Simulation summary

compound	space group	case	theory	remark	result
Nb5Ta3(110) slab	P4/mmm	film thickness 6.9 Å	r²SCAN+D3(BJ)-ATM	doubtful: it includes the strain energy of another functional's geometry	surface energy per unit area 2.59 J/m^2
AlGa3P4	I212121	Pb dopant on an Al site (Pb_Al), on 1 of 4 sublattice sites	PET-OMat-S (machine-learned potential)	-	substitution energy 2.33 eV
VCr3	Cmcm	-	optPBE-vdW	-	computed Eg 0.00 eV
TiZr2HfSi8	Amm2	Ta dopant on a Zr site (Ta_Zr), with 16.7% tantalum	HSE06	-	density of states N(E) averaged over approximately EF ± 0.4 eV 0.245 states/eV per atom
AuNb3	Pm-3n	-	r²SCAN+SOC	-	density of states N(E) averaged over approximately EF ± 0.4 eV 1.137 states/eV per atom
NbZr4CN4	R-3m	neutral Nb-on-Zr antisite (Nb_Zr) (next to 6 N), 30-atom supercell, elemental reference states	AM05	doubtful: it includes the strain energy of another functional's geometry	formation enthalpy 1.52 eV
PdVS2(11-20) slab	P-6m2	film thickness 9.2 Å	LDA	doubtful: it includes the strain energy of another functional's geometry	surface energy per unit area 1.37 J/m^2
orthorhombic perovskite ScYO3	-	-	SevenNet-l3i5+D3(BJ) (machine-learned potential)	-	enthalpy of formation -3.63 eV atom⁻¹
CaCr2B6	Immm	-	r²SCAN	-	density of states N(E) averaged over approximately EF ± 0.4 eV 0.416 states/eV per atom; G_Hill 170.4 GPa; Young's modulus (Voigt–Reuss–Hill average) 407.0 GPa; νH 0.195; speed of sound (longitudinal, polycrystalline) 10.31 km s⁻¹; transverse acoustic velocity vT in polycrystalline form 6.350 km s⁻¹
γ-Ti3O5	C2/c	Be dopant on an O site (Be_O) (site 1 of 3), on 1 of 20 sublattice sites	HSE06	-	density of states N(E) averaged over approximately EF ± 0.4 eV 0.108 states/eV per atom
Zn3Sr4F14	P-62m	-	LDA	doubtful: it includes the strain energy of another functional's geometry	enthalpy of formation -3.56 eV atom⁻¹
LaBS3(100) slab	P21/m	film thickness 5.0 Å	PBEsol	-	surface energy per unit area 0.21 J/m^2
GaInS2Se	Cm	-	HSE06	-	computed direct band gap 1.448 eV
KS	P-62m	Se dopant on a S site (Se_S) (site 1 of 2), on 1 of 18 sublattice sites	r²SCAN	-	unit-cell edge length a 8.530 Å; unit cell dimension c 5.853 Å; d_avg (doped site to nearest atom) 2.278 Å; relative change in volume per atom 0.752 %
Ni2MgO5	C2221	neutral interstitial Mg (Mg_i), 32 atoms/cell	HSE06	doubtful: the moment doesn't fit the electron count, so bands are partly filled on this k-mesh	computed widest band gap in the vicinity of the Fermi level 0.502 eV; computed gap between the highest occupied and lowest unoccupied levels 0.000 eV; total spin magnetic moment of the cell 1 μB; largest local magnetic moment (spin contribution) 1.313 μB
AlGa2Pd2(11-20) slab	P-3m1	film thickness 8.4 Å	HSE06	-	electron work function 4.69 eV
cubic perovskite CdCsF3	Pm-3m	Mg dopant on a Cd site (Mg_Cd), on 1 of 7 sublattice sites	HSE06	-	computed widest band gap in the vicinity of the Fermi level 5.693 eV; computed gap between the highest occupied and lowest unoccupied levels 5.693 eV
Cd2NaCsSb2	P-3m1	As dopant on a Sb site (As_Sb), on 1 of 8 sublattice sites	r²SCAN	-	unit-cell edge length a 4.834 Å; mean dopant-site bond length (CN = 3) 2.747 Å; relative change in volume per atom -1.449 %
In2SiS3	P-1	-	LDA	-	me* 0.41 m0
Pt2Ru3	I4/mmm	-	r²SCAN+rVV10	-	density of states N(E) averaged over approximately EF ± 0.4 eV 1.043 states/eV per atom
Pb2Sn2SeTe3	R3m	-	r²SCAN	-	enthalpy of formation -0.42 eV atom⁻¹
VTa2O6	C2/m	-	rSCAN	-	largest local magnetic moment (spin contribution) 2.647 μB
Ti5Hf4Ni9	P31m	-	PBEsol	-	computed Eg 0.00 eV
FrSeO2F	P21/m	-	PBEsol	without LO-TO splitting	top zone-centre optical mode 879 cm-1
Rh6IrSc	Fm-3m	neutral Sc vacancy (V_Sc), 32-atom supercell, elemental reference states	PET-OMAD-S (machine-learned potential)	-	formation enthalpy 4.42 eV
ScGeTe	-	(100) film, about 10 Å thick (on the ordered crystal's own axes), with Se for the outermost Te	PBEsol	-	electron work function 4.18 eV
Ga4BAs3Sb2	R3m	(11-20) surface, 4.0 Å film	vdW-DF3-opt2	-	computed direct band gap 1.545 eV
Rh6ScP4	P-6	-	HSE06	-	density of states N(E) averaged over approximately EF ± 0.4 eV 0.330 states/eV per atom
CeNiBi	F-43m	-	r²SCAN	-	largest local magnetic moment (spin contribution) 0.697 μB
LaIrZn	P-6m2	(11-20) surface, 10.8 Å film	r²SCAN+D3(BJ)-ATM+SOC	-	density of states N(E) averaged over approximately EF ± 0.2 eV 0.505 states/eV per atom
Al2GaN3(10-10) slab	P31m	film thickness 9.4 Å	r²SCAN	-	electron affinity 2.99 eV
Co2RuLa(11-20) slab	R3m	film thickness 4.1 Å	HSE06	-	electron work function 3.61 eV